Simulation summary

Within optPBE-vdW, the (100) facet of Ta5WC6 in C2/m (14.1 Å thick) is found to have a mean density of states in a window of roughly ±0.2 eV centred on EF of 0.325 states/eV per atom. Within DFT-LDA, the (100) facet of Rh3Ga in I4/mmm (7.7 Å thick) is found to have a mean density of states in a window of roughly ±0.2 eV centred on EF of 1.131 states/eV per atom. The (101) facet of NiCuIn4 in P4/mmm (7.1 Å thick) was studied in DFT-LDA, where its mean density of states in a window of roughly ±0.2 eV centred on EF equals 0.504 states/eV per atom. Within HISS+SOC, the (001) facet of Rh2B in Pnnm (9.4 Å thick) is found to have a mean density of states in a window of roughly ±0.2 eV centred on EF of 0.456 states/eV per atom. Within HSE12, the (001) facet of Nb6Mo5Pt in Immm (13.5 Å thick) is found to have a mean density of states in a window of roughly ±0.2 eV centred on EF of 0.499 states/eV per atom. The (100) facet of CaMgGa2Al in I-4m2 (10.6 Å thick) was studied in HSE06 hybrid DFT, where its mean density of states in a window of roughly ±0.2 eV centred on EF equals 0.312 states/eV per atom. Within GGA-PBEsol, the (10-11) surface of AgCu2Sn4 in R-3m (3.7 Å film) (remark: doubtful) is found to have a mean density of states in a window of roughly ±0.2 eV centred on EF of 0.482 states/eV per atom. A thin (110)-oriented layer of Ta3W (thickness: approx. 9 Å) was studied in HSE06 hybrid DFT, where its mean density of states in a window of roughly ±0.2 eV centred on EF equals 0.786 states/eV per atom. Within r2SCAN meta-GGA, the (11-20) facet of MnFe2Co in P-6m2 (7.3 Å thick) is found to have a mean density of states in a window of roughly ±0.2 eV centred on EF of 0.705 states/eV per atom, a spin polarisation in the vicinity of the Fermi level of -64.81 % and a maximum spin magnetic moment on a single atom of 4.221 μ_B. A thin (110)-oriented layer of Y2CuGa (about 7 Å thick, with gold in place of the outermost gallium) was studied in rev-vdW-DF2, where its mean density of states in a window of roughly ±0.2 eV centred on EF equals 0.821 states/eV per atom. The (100) facet of Sc2SnO2 in I4/mmm (3.6 Å thick) was studied in DFT-LDA, where its mean density of states in a window of roughly ±0.2 eV centred on EF equals 0.809 states/eV per atom. Within r2SCAN+SOC, BaAgZn2 in R-3m is found to have a mean density of states in a window of roughly ±0.2 eV centred on EF of 0.628 states/eV per atom and an average vF of 5.318 10⁵ m/s. An ultrathin sheet of TaMoSe4 in Pmma (N = 2 layers) was studied in OFR2, where its mean density of states in a window of roughly ±0.2 eV centred on EF equals 0.574 states/eV per atom. The (001) facet of Ba4PdAu in C2/c (12.7 Å thick) was studied in HSE06 hybrid DFT, where its mean density of states in a window of roughly ±0.2 eV centred on EF equals 0.750 states/eV per atom. The (001) facet of ScW in P4/nmm (22.5 Å thick) was studied in SOGGA, where its mean density of states in a window of roughly ±0.2 eV centred on EF equals 0.821 states/eV per atom. Within GGA-PBEsol, a (100) film of CaCo2P2 (about 8 Å thick (on the ordered crystal's own axes), with Mg for the outermost Ca) is found to have a mean density of states in a window of roughly ±0.2 eV centred on EF of 0.765 states/eV per atom. Within WC, the (110) facet of Ta2WMn in P4/mmm (8.8 Å thick) is found to have a mean density of states in a window of roughly ±0.2 eV centred on EF of 0.891 states/eV per atom. The (110) facet of WIr2Ga in P4/mmm (10.0 Å thick) was studied in MS-PBEl (remark: doubtful), where its mean density of states in a window of roughly ±0.2 eV centred on EF equals 0.617 states/eV per atom. Ti5Fe4Ga in P4/mmm was studied in DFT-LDA, where its mean density of states in a window of roughly ±0.2 eV centred on EF equals 0.657 states/eV per atom. Within vdW-DF, the (110) facet of Hf4CuZn in P4/mmm (4.5 Å thick) is found to have a mean density of states in a window of roughly ±0.2 eV centred on EF of 1.305 states/eV per atom. Within r2SCAN meta-GGA, the (11-20) facet of SrIr2CuGa4 in R-3m (10.6 Å thick) is found to have a mean density of states in a window of roughly ±0.2 eV centred on EF of 0.435 states/eV per atom. Within r2SCAN meta-GGA, the (010) facet of MgLa2Co2 in Immm (8.6 Å thick) is found to have a mean density of states in a window of roughly ±0.2 eV centred on EF of 1.106 states/eV per atom. The (10-10) facet of Pd5Ni in R32 (8.1 Å thick) was studied in GGA-PBEsol, where its mean density of states in a window of roughly ±0.2 eV centred on EF equals 1.711 states/eV per atom, its spin polarisation in the vicinity of the Fermi level equals -52.89 % and its maximum spin magnetic moment on a single atom equals 1.054 μ_B. Within DFT-LDA, Ti3PdAl2 in Cmmm is found to have a mean density of states in a window of roughly ±0.2 eV centred on EF of 0.927 states/eV per atom. The (110) surface of TiW3 in Fm-3m (4.4 Å film) was studied in mBEEF, where its mean density of states in a window of roughly ±0.2 eV centred on EF equals 1.095 states/eV per atom. Within SG4, the (100) surface of Nb4Ru5Ni in C2/m (13.4 Å film) is found to have a mean density of states in a window of roughly ±0.2 eV centred on EF of 0.762 states/eV per atom. K2CuO2 in I4/mmm was studied in OFR2, where its mean density of states in a window of roughly ±0.2 eV centred on EF equals 0.829 states/eV per atom, its spin polarisation in the vicinity of the Fermi level equals -100 % and its maximum spin magnetic moment on a single atom equals 0.357 μ_B. Within TASK, BaPt2Ga2 in P4/nmm is found to have a mean density of states in a window of roughly ±0.2 eV centred on EF of 0.460 states/eV per atom. Within r2SCAN meta-GGA, the (10-10) facet of BaMgAu2 in R-3m (8.1 Å thick) is found to have a mean density of states in a window of roughly ±0.2 eV centred on EF of 0.473 states/eV per atom. Within r2SCAN meta-GGA, a thin (110)-oriented layer of RuPtNi2Al2 (about 8 Å thick, with germanium in place of the outermost aluminum) is found to have a mean density of states in a window of roughly ±0.2 eV centred on EF of 0.882 states/eV per atom. The (11-20) facet of Pd2NiGe4 in R-3m (7.7 Å thick) was studied in GGA-PBEsol, where its mean density of states in a window of roughly ±0.2 eV centred on EF equals 0.438 states/eV per atom. Pt5Zn in P4/mmm was studied in optB88-vdW, where its mean density of states in a window of roughly ±0.2 eV centred on EF equals 1.251 states/eV per atom.